First-principles data

| Compound | Symmetry | System | Theory | Remark | Result |
|---|---|---|---|---|---|
| Pt3Cu2 | R-3m | - | HSE | - | DOS near EF (about ±0.4 eV) 0.567 states/eV per atom |
| ZrScCu2Si2 | P21/m | 1 + 1 superlattice | r²SCAN | - | DOS near EF (about ±0.4 eV) 0.431 states/eV per atom |
| CoFe3PdNi | Pm | - | AM05 | - | DOS near EF (about ±0.4 eV) 0.951 states/eV per atom; spin polarisation near the Fermi level -42.98 %; largest local magnetic moment (spin contribution) 2.677 μ_B |
| CoAgPtNiAl4 | Pmm2, #25 | superlattice period 2 + 2 | HSE | - | DOS near EF (about ±0.4 eV) 0.238 states/eV per atom |
| AlInB4 (aluminum indium boride) | Pmmm, #47 | superlattice period 1 + 1 | LDA (VWN) | - | DOS near EF (about ±0.4 eV) 0.160 states/eV per atom |
| Nb5RuSiGe | Pmm2, #25 | superlattice period 1 + 1 | r2SCAN+D3(BJ)-ATM | - | DOS near EF (about ±0.4 eV) 0.488 states/eV per atom |
| ZrTiGe4 (zirconium titanium germanide) | Amm2, #38 | - | DFT-LDA | - | DOS near EF (about ±0.4 eV) 0.364 states/eV per atom |
| Mg4Ru2CuAg intermetallic | P4/mmm, #123 | superlattice period 1 + 1 | HSE12s | - | DOS near EF (about ±0.4 eV) 0.331 states/eV per atom; G_Hill 57.51 GPa; modulus of elasticity (Hill average) 145.0 GPa; elastic stiffness coefficient c11 172.2 GPa; elastic stiffness coefficient c12 58.27 GPa; elastic stiffness coefficient c13 73.56 GPa |
| nickel monosilicide | Pmmn, #59 | - | HSE | - | DOS near EF (about ±0.4 eV) 0.202 states/eV per atom |
| Ag2CuNiIn4 intermetallic | P-6m2, #187 | superlattice period 2 + 2 | HSE12 | doubtful: the k-mesh, or the interpolation on it, may be too coarse | DOS near EF (about ±0.4 eV) 0.308 states/eV per atom |
| Sc4RuAg2Ga intermetallic | R-3m, #166 | - | GGA-PBEsol | - | DOS near EF (about ±0.4 eV) 0.631 states/eV per atom |
| NbIrSi (niobium iridium silicide) | Pnma, #62 | - | TM | - | DOS near EF (about ±0.4 eV) 0.379 states/eV per atom |